rock-salt PbTe (Fm-3m) was studied in r2SCAN+rVV10, where its lowest optical vibration at Γ equals 35 cm⁻¹ and its highest vibration at Γ, with the longitudinal shift equals 119 cm⁻¹.